Calculated properties

L12 Ni3Pt [Pm-3m] by MACE-MPA-0 (machine-learned potential) -> cell volume per atom 12.2 Å^3/atom